Simulation summary

When ReO3-type calcium hexafluorozirconate(110) surface (12.0 Å film) is calculated with HSE03, the electron affinity is 2.48 eV.
When the (100) surface of AgZnAsO4 [I-4] (7.5 Å film) is calculated with GGA-PBEsol, the electron affinity is 5.44 eV.
We ran HSE06 on orthorhombic HfTiV₂O₈(010) surface [#65] (9.9 Å film) (remark: doubtful) and found that its electron affinity is 5.80 eV.
We ran HSE06 on the (001) facet of marrite (AgPbAsS₃) (3.6 Å film) and found that its electron affinity is 3.31 eV.
We ran r²SCAN+D3(BJ)-ATM on tetragonal MgHg₄STe₄(100) surface [#119] (4.5 Å film) and found that its electron affinity is 4.31 eV.
We ran HSE06+D3 on a 2D form of monoclinic PbCdI₄ [#12] (1 layer) and found that its electron affinity is 3.51 eV.
When the (10-10) surface of CsMgI3 [P63/mmc] (7.0 Å film) is calculated with r²SCAN, the electron affinity is 1.38 eV.
We ran HSE06 on orthorhombic BaSrZnP₂(100) surface [#36] (4.2 Å film) and found that its electron affinity is 1.30 eV.
We ran r²SCAN on rhombohedral CsReF₆(112̄0) surface [#148] (12.1 Å film) and found that its electron affinity is 5.77 eV.
We ran LDA on orthorhombic SnZrS₃(010) surface [#62] (5.5 Å film) and found that its electron affinity is 4.42 eV.
We ran HISS on the (100) surface of CdZn2O3 [I-4m2] (8.3 Å film) and found that its electron affinity is 4.11 eV.
We ran r²SCAN+D3(BJ) on monoclinic La₂AuP₂O(110) surface [#12] (8.0 Å film) and found that its electron affinity is 2.54 eV.
When the (101) surface of PtTe [P42/mmc] (3.4 Å film) is calculated with HISS+SOC (remark: doubtful), the electron affinity is 5.64 eV.
We ran HSE06 on orthorhombic BiAlO₃(001) surface [#54] (19.6 Å film) and found that its electron affinity is 3.20 eV.
When the (100) surface of MnZn2N3 [Cmc21] (9.4 Å film) is calculated with r²SCAN (remark: not the ground state), the electron affinity is 4.28 eV.
When orthorhombic Ba₂PN₃(110) surface [#63] (5.5 Å film) is calculated with vdW-DF-cx, the electron affinity is 2.17 eV.
When the (100) surface of Ag2InGaSe2Te2 [C2] (12.5 Å film) is calculated with GGA-PBEsol, the electron affinity is 5.22 eV.
We ran HSE06 on the (100) surface of LaInOSe2 [P4/nmm] (4.1 Å film) and found that its electron affinity is 3.15 eV.
We ran mTASK on a (100) thin film of RbIn₄I₅ (about 11 Å thick ({310} on the underlying cubic axes), with Au for the outermost In) and found that its electron affinity is 2.27 eV.
We ran GGA-PBEsol on double perovskite Ca₂ScSbO₆(010) surface (5.6 Å film) and found that its electron affinity is 3.06 eV.
When tetragonal Cs₂CaF₄(001) surface [#139] (7.4 Å film) is calculated with HSE06, the electron affinity is 0.48 eV.
We ran GGA-PBEsol on the (100) surface of NdSF [P4/nmm] (3.9 Å film) and found that its electron affinity is 5.15 eV.
When tetragonal Cs₂OsO₂Cl₄(100) surface [#139] (7.2 Å film) is calculated with HSE06, the electron affinity is 3.54 eV.
When cubic Cs₂KNiF₆(110) surface [#225] (12.5 Å film) is calculated with HSE06 (remark: doubtful), the electron affinity is 6.04 eV.
When a (100) thin film of CsAgBr₂ (about 10 Å thick, with Li for the outermost Ag) is calculated with HSEsol, the electron affinity is 2.13 eV.
We ran vdW-DF3-opt1 on monoclinic Cs₂SnZn₂Te₄(010) surface [#12] (9.0 Å film) and found that its electron affinity is 3.05 eV.
We ran HLE16 on tetragonal Ra₂TeF₂(100) surface [#139] (8.9 Å film) and found that its electron affinity is 1.81 eV.
When the (11-20) surface of Sr2AgO2Br [R-3m] (6.0 Å film) is calculated with WC, the electron affinity is 1.36 eV.
When a sheet of Al2Si2P3Br3 [P31m] (2 layers) is calculated with sX-LDA (remark: doubtful), the electron affinity is 3.91 eV.
We ran HSEsol on a sheet of AuPS2 [Pm] (3 layers) (remark: doubtful) and found that its electron affinity is 3.74 eV.
We ran HSEsol on a (010) thin film of Cs₂Se (cesium selenide) (about 10 Å thick) and found that its electron affinity is 0.80 eV.
We ran GGA-PBEsol on a (100) thin film of CsBi₂F₇ (about 7 Å thick (on the ordered crystal's own axes), with H for the outermost F) and found that its electron affinity is 2.97 eV.